Simulation summary

Formula & System & Functional & Remark & Arithmetic mean of the H-Si ICOHP over added H atoms bonded to 1 Si [eV] & Average covalent bond order ICOBI between H and Si for newly added H bonded to 1 Si \\
\hline
silicon (111) surface, fully hydrogen-terminated with one H per top Si atom, after adsorbing 5.2 HCl per nm² & lateral cell area of 1.15 nm² & r2SCAN+rVV10 & a rebuilt layer, which a real surface needn't reach; from a provisional projection & -6.11 & 0.93 \\
initially bare Si0.5Ge0.5(100), with buckled dimers (p(2×2)), after adsorbing 1.6 HF per nm² & lateral cell area of 1.23 nm² & r2SCAN+rVV10 & from a provisional projection; one random arrangement of the alloy & -6.04 & 0.93 \\
originally adsorbate-free NiSi(010) (space group setting Pnma, shortest cell edge b) after an uptake of 10.6 H atoms/nm² & lateral cell area of 1.13 nm² & r2SCAN+rVV10 & a rebuilt layer, which a real surface needn't reach; from a provisional projection; the starting surface has a lower form & -5.95 & 0.85 \\